Calculated properties

Calculations on a neutral missing C atom in CMn2Sc2Si2 (space group I4/mmm) (35-atom cell, from the pure elements) with SevenNet-l3i5 (machine-learned potential) yield a defect formation enthalpy ΔHf of 0.2 eV. Calculations on a neutral Sr vacancy in Sr6PdNi (space group P-31c) (32-atom cell, from the pure elements) with PBEsol yield a defect formation enthalpy ΔHf of 1.9 eV. With r2SCAN, we obtain for a neutral Cs antisite on the K site in CsI4In2K (space group P2/m) (32-atom cell, from the pure elements) a defect formation enthalpy ΔHf of -0.2 eV. Calculations on a neutral missing Mg atom (site 1 of 3) in Mg7Sb (space group P-6m2) (48-atom cell, Mg-rich) with HSE06 (remark: doubtful: it includes the strain energy of another functional's geometry) yield a defect formation enthalpy ΔHf of 0.9 eV.